DFT results

1. freestanding HfO₂ membrane with (111) faces and 5 cation layers, derived from the polar oIII polymorph (Pca2_1), polar axis [001], adsorbed species: NH₂⁻ (positive face) and H⁺ (negative face), 1 each per 45 Å²: r2SCAN+rVV10 (remark: not checked against measurements; sensitive to the arrangement of H) vacuum level step across the film (positive-polarization side minus negative-polarization side) 0.15 eV, ionisation energy minus that of the adsorbate-free film (taken from the bulk valence band edge, mean of both sides) -0.81 eV